DFT results

Calculations on IrAsS (Pbca) with r2SCAN+rVV10 yield a crystal density of 10.05 g/cm3, a ΔE vs. competing phases of 28 meV per atom and an atomization energy per atom of 5.27 eV per atom. In the lab, IrAsS (pyrite-type derivative) shows a density of 10.23 g/cm³ (298 K, X-ray density).
Calculations on SmN (P63mc) with DFT (r2SCAN) yield a formation energy per atom of -1.67 eV per atom. As measured, SmN (rock salt, Fm-3m) has a formation enthalpy of -330 kJ/mol.
With r2SCAN+rVV10, we obtain for Tl2SeO3 (P-3) a shear modulus G of 5 GPa and a Young's modulus (Y) of 15 GPa.
Calculations on 3R-MoS2 (R3m) with r2SCAN+rVV10 yield a shear modulus G of 39 GPa and a Young's modulus (Y) of 96 GPa. Experimentally, MoS2 (phase not stated) has a Young's modulus of 270 GPa (2D material).